First-principles data

## BAs grown in a hydrogen ambient (10^−1 bar, 850 °C, anion share 0.5) with Be at a doping level of 10^19.6 cm⁻³ and given a post-growth anneal at 700 °C
Our DFT code (r2SCAN) results
remark: in holes, at the solubility limit
log10 of the doping limit per cubic centimeter: 19.41

## 4H-SiC, doped with 10^20.7 cm⁻³ Al, grown at 1700 °C with anion share 1
VASP (PBEsol) results
remark: in holes, at the solubility limit
log10 of the doping limit per cubic centimeter: 19.87

## Ge grown at 800 °C and doped with Ga to 10^20.12 cm⁻³
Our DFT code (r2SCAN) results
remark: in holes, at the solubility limit
log10 of the doping limit per cubic centimeter: 20.88

## SnO grown in a hydrogen ambient (10^−2.5 bar, 450 °C, anion share 1) with Na at a doping level of 10^18.85 cm⁻³ and given a post-growth anneal at 275 °C
HSE (33% exact exchange) defect energies in mass action results
remark: hydrogen from H2 or its compound with the anion, whichever gives it the lower chemical potential; in holes, at the solubility limit
log10 of the doping limit per cubic centimeter: 18.90

## GaAs with a GaP content of 40% and beryllium doping of 10^18.7 cm⁻³, for a growth temperature of 600 °C and an anion share of 0.7
VASP (PBEsol) results
remark: in holes, at the solubility limit
log10 of the doping limit per cubic centimeter: 20.24

## ZnTe, doped with 10^16.3 cm⁻³ Li and 10^20.7 cm⁻³ S, grown at 770 °C with anion share 0.96
VASP (PBEsol) results
remark: in holes, at the solubility limit
log10 of the doping limit per cubic centimeter: 20.19

## (Mg, Te)-codoped GaAs (10^18.9 and 10^18.8 cm⁻³, respectively) grown at 1000 °C with anion share 0.65 under a hydrogen partial pressure of 10^−1 bar and post-annealed at 475 °C
VASP (PBEsol) results
remark: in holes, at the solubility limit
log10 of the doping limit per cubic centimeter: 20.00

## crystal of GaAs grown at anion share 0.45 and a temperature of 1000 °C, with cadmium doping of 10^16 per cm³
Our DFT code (r2SCAN) results
remark: in holes, at the solubility limit
log10 of the doping limit per cubic centimeter: 19.98

## crystal of WS2 grown at anion share 0 and a temperature of 1000 °C, with niobium doping of 10^19.6 per cm³
Our DFT code (r2SCAN) results
remark: in holes, at the solubility limit
log10 of the doping limit per cubic centimeter: 20.27

## crystal of AlAs grown at anion share 0.85 and a temperature of 900 °C, with cadmium doping of 10^19 per cm³
Our DFT code (r2SCAN) results
remark: in holes, at the solubility limit
log10 of the doping limit per cubic centimeter: 19.05

## GaSb grown in a hydrogen ambient (10^−2 bar, 625 °C, anion share 0.5) with Si at a doping level of 10^17.6 cm⁻³ and given a post-growth anneal at 450 °C
VASP (PBEsol) results
remark: in holes, at the solubility limit
log10 of the doping limit per cubic centimeter: 20.17

## GaAs grown in a hydrogen ambient (10^−1 bar, 600 °C, anion share 0.33) with Zn at a doping level of 10^18.8 cm⁻³ and given a post-growth anneal at 475 °C
HSE (33% exact exchange) defect energies in mass action results
remark: in holes, at the solubility limit
log10 of the doping limit per cubic centimeter: 19.33